DFT results

Compound	Symmetry	measured	Theory	Result
Al2Ga2AsP3	P3m1	-	DFT-r2SCAN	ρ_calc 3.569 g/cm³; mean nearest-neighbour distance 2.381 angstrom; lattice parameter along the a axis 3.892 angstrom; c 12.81 angstrom; average P-site bond length (4 nearest neighbors) 2.379 angstrom
Cd5SSe2Te2	R3m	-	DFT-r2SCAN	ρ_calc 6.855 g/cm³; mean nearest-neighbour distance 2.875 angstrom; lattice parameter along the a axis 4.089 angstrom; c 50.55 angstrom; Cd-site bond distance averaged over the first neighbor shell 2.908 angstrom
Nb2TaS6	Cm	-	r2SCAN+D3(BJ)	ρ_calc 5.305 g/cm³; mean nearest-neighbour distance 2.464 angstrom; lattice parameter along the a axis 5.764 angstrom; b-axis lattice constant 9.984 angstrom; c 6.380 angstrom; conventional unit-cell parameter β 107.6 °
CoLa3Sb	Pm-3m	-	DFT-r2SCAN	ρ_calc 6.764 g/cm³; mean nearest-neighbour distance 2.855 angstrom; lattice parameter along the a axis 5.274 angstrom; average Co-site bond length (6 nearest neighbors) 2.637 angstrom
AuGaSe2	R-3m	-	DFT-HSE06	ρ_calc 7.396 g/cm³; mean nearest-neighbour distance 2.456 angstrom; lattice parameter along the a axis 3.825 angstrom; c 22.57 angstrom; average Ga-site bond length (6 nearest neighbors) 2.589 angstrom
NiAgAl4	P4/mmm	-	DFT-r2SCAN	ρ_calc 4.546 g/cm³; mean nearest-neighbour distance 2.467 angstrom; lattice parameter along the a axis 4.050 angstrom; c 6.112 angstrom; average Al-site bond length (9 nearest neighbors) 2.701 angstrom
LaY	P-6m2	-	DFT-r2SCAN	ρ_calc 5.307 g/cm³; mean nearest-neighbour distance 3.650 angstrom; lattice parameter along the a axis 3.740 angstrom; c 5.885 angstrom; average Y-site bond length (12 nearest neighbors) 3.695 angstrom
VSe	Pnma	-	DFT-r2SCAN	ρ_calc 6.771 g/cm³; mean nearest-neighbour distance 2.443 angstrom; lattice parameter along the a axis 6.355 angstrom; b-axis lattice constant 3.366 angstrom; c 5.957 angstrom; average V-site bond length (8 nearest neighbors) 2.594 angstrom
GaAlPt2Ge2	P-4m2	-	DFT-r2SCAN	ρ_calc 9.983 g/cm³; mean nearest-neighbour distance 2.568 angstrom; avg. distance from Al to its 4 NNs 2.553 angstrom; avg. distance from Ga to its 4 NNs 2.597 angstrom
AlMg2LiSe4	I-4	-	DFT-r2SCAN	ρ_calc 3.360 g/cm³; mean nearest-neighbour distance 2.461 angstrom; lattice parameter along the a axis 5.806 angstrom; c 11.69 angstrom; average Mg-site bond length (4 nearest neighbors) 2.577 angstrom
NbTaC	Fmmm	-	DFT-r2SCAN	ρ_calc 12.20 g/cm³; mean nearest-neighbour distance 2.402 angstrom; lattice parameter along the a axis 5.103 angstrom; b-axis lattice constant 7.770 angstrom; c 7.851 angstrom; average C-site bond length (10 nearest neighbors) 2.434 angstrom
Al2PbS4	I422	Al2PbS4 (tetragonal): density = 4.08 g/cm³ (X-ray density)	DFT-HSE06	ρ_calc 3.968 g/cm³; mean nearest-neighbour distance 2.386 angstrom; lattice parameter along the a axis 7.433 angstrom; c 5.900 angstrom; average Pb-site bond length (8 nearest neighbors) 3.150 angstrom